DFT results

PBE run on Cd2SSe in R-3m finished: volume = 22.1 Å³ per atom
rigid-ion Morse (force field) run on GeO4Ti in Pmn21, (100) slab, d_slab = 5.8 Å finished: surface energy = 1.66 J/m²
r2SCAN+D3(BJ) run on CdMoO6Te in P-421m, nanosheet, 1 monolayer finished: electron affinity = 4.74 eV
PBEsol run on B3C3La in R3m finished: density of states within about 0.4 eV of the Fermi level = 0.202 states/eV per atom
PBEsol run on Mn2P in P-62m, (10-10) slab, d_slab = 20.8 Å finished: surface energy = 2.37 J/m²
rSCAN run on Al2PAs in Pmn21, (100) surface, 7.9 Å film finished: calculated smallest direct gap = 1.569 eV
rev-vdW-DF2 run on GeSb2Se4 in R3m, nanosheet, 1 monolayer (remark: doubtful) finished: electron affinity = 4.97 eV
PET-OMat-S (machine-learned potential) run on PbSnTe2 in R-3m, (11-20) slab, d_slab = 9.0 Å finished: surface energy = 0.18 J/m²
LDA run on AlGaMg2O8Sc2 in Pm finished: density = 4.026 g/cm³, mean distance to the nearest neighbour = 1.926 Å, lattice constant a = 5.614 Å, lattice constant b = 3.240 Å, lattice constant c = 8.445 Å, β of the conventional cell = 102.8 °
r2SCAN run on In4MgO8Zn in F-43m finished: lattice constant a = 8.948 Å
PBEsol run on Cu2SnBi in P-6m2, (11-20) surface, 6.4 Å film finished: mean distance to the nearest neighbour = 2.602 Å, distance between the film's outermost nuclei = 4.533 Å, shortest distance between two atoms = 2.491 Å
MACE-MPA-0 (machine-learned potential) run on AlGaS6Sc2 in R3 finished: volume = 19.7 Å³ per atom